Simulation summary

1. Na2CaSiO4 in I-4, No. 82: DFT-r2SCAN (remark: without LO-TO splitting) highest Γ-point phonon frequency 866 cm-1
2. PbTm2Se4 in Pnma, No. 62: r2SCAN+rVV10 formation enthalpy -1.75 eV atom⁻¹
3. Ca3Rh4Ge4 in I-43m, No. 217: DFT (LDA) mass density 6.59 g/cm³, electronic density of states at the Fermi level N(EF) 0.41 per eV per atom
4. KNaPb2O3 in P1: DFT-r2SCAN mass density 6.18 g/cm³, cohesive energy per atom 3.68 eV atom⁻¹
5. Th3SnC in Pm-3m, No. 221: DFT-r2SCAN net magnetization 0.00 μB/atom
6. Ti2O3(CNO)2 in P-1, No. 2: rev-vdW-DF2 volume 13.3 Å³ per atom
7. LaPS4 in Pnna, No. 52: r2SCAN+rVV10 volume 22.9 Å³ per atom
8. NaCuSe in P4/nmm, temperature: 300: PET-MAD, anharmonic (SCPH), on a structure that the potential relaxed and DFT didn't static ω_min in the supercell (SCPH, ML potential, T = 300 K) 31 cm-1, SCPH static frequency of the lowest cell-doubling phonon at 300 K with an MLIP 31 cm-1, anharmonicity metric σA (MLFF-based SCPH, T = 300 K) 0.44, MLIP-based SCPH lattice vibrational free energy at 300 K -44.1 meV atom⁻¹, dynamical stabilization temperature (SCPH, machine-learned potential) 0.0 K
9. MoTe4Br in P-1, No. 2: rev-vdW-DF2 net magnetization 0.00 μB/atom
10. NaAuAs2I8 in C2, No. 5: DFT-HSE06 calculated min. direct gap 2.31 eV
11. RbBr2Cl in Pnma, No. 62: an independent-particle absorption spectrum (r2SCAN+rVV10, shifted to HSE06's gap) birefringence Δn at 589 nm 0.834, n(589 nm) 2.14, calculated offset of the absorption edge above Eg 0.06 eV
12. SrMg2As2 in P-3m1: DFT-HSE06 εs 13.4
13. H2O in Cmcm, No. 63: r2SCAN+rVV10 calculated energy gap 5.27 eV; vs experiment: H2O (ice, P63/mmc): optical gap = 7.4 eV (ultraviolet absorption edge)
14. In6S7 in P2_1/m, No. 11: DFT-r2SCAN net magnetization 0.00 μB/atom
15. V2CAs in P6_3/mmc, No. 194: DFT-r2SCAN lowest principal value of ρe-ph at 300 K from the r2SCAN functional 22.08 μΩ cm, r2SCAN electrical resistivity anisotropy ratio (max/min) 1.58, ρph(77 K) from Ziman's formula with r2SCAN 2.05 μΩ cm, phonon-limited temperature coefficient of resistivity α (r2SCAN, 300 K) 0.44 % per K, Drude mean free time of electrons at 300 K from the r2SCAN functional 10.0 fs, ħω_p (r²SCAN) 4.10 eV
16. SrCd2SbP in P2_1/m, No. 11: r2SCAN+rVV10 formation enthalpy -0.67 eV atom⁻¹
17. MgIn2Se4 in P-1, No. 2: r2SCAN, of the electrons alone, at long wavelengths Δn 0.063, real part of the refractive index 2.500
18. La2In in P6_3/mmc, No. 194: DFT-r2SCAN mass density 6.57 g/cm³, cohesive energy per atom 3.90 eV atom⁻¹
19. MgAsS3 in C2/m, No. 12: DFT-r2SCAN formation enthalpy -0.69 eV atom⁻¹
20. NiSeS in P2_13, No. 198: DFT-r2SCAN maximum local magnetic moment 1.27 μB, spontaneous magnetization 0.00 T, lowest energy among non-FM spin configurations, referenced to FM -109 meV per magnetic atom
21. Sr4Al6O12Te sodalite: DFT-HSE06 calculated energy gap 3.76 eV
22. RbCaLu(CN2)F4 in Pnma: DFT-r2SCAN net magnetization 0.00 μB/atom
23. LuAlF6 in P2_1/m, No. 11: DFT-r2SCAN formation enthalpy -4.07 eV atom⁻¹
24. CaBO2(OH) in P2_1, No. 4: DFT-r2SCAN electronic contribution to the dielectric constant 2.65, min. optical phonon freq. (Γ point) 101 cm-1, ω_max(Γ) with LO–TO splitting 3590 cm-1, mean infrared-active phonon frequency 227 cm-1